Calculated properties

compound & space group & method & m$_{e}$* [mₑ] \\
\hline
C$_{14}$H$_{8}$Cl$_{2}$N$_{4}$ & P2$_{1}$/c & r²SCAN+rVV10 & 14.00 \\